DFT results

| formula | case | theory | remark | mean reaction energy (from zero up to this coverage) [eV] | mean reaction energy (from 12.0 per nm² up to this coverage) [eV] |
|---|---|---|---|---|---|
| pristine a-InGaZnO4 after adsorption of 15.5 H/nm² | reaction 1/2 H2(g) → H(surface), 1.16 nm² cell | r2SCAN+rVV10 | not checked against measurements; a rebuilt layer, which a real surface needn't reach; electrons probably enter the slab's conduction band, so it's sensitive to the cell and method; one patch of a glass that a learned potential made | -0.29 | 0.05 |